First-principles data

| Compound | Space group | System | Functional | Theoretical energy band gap [eV] |
|---|---|---|---|---|
| Sr5Mg | P-62m | (10-10) surface, 12.1 Å film | HSE06 hybrid DFT | 0.0 |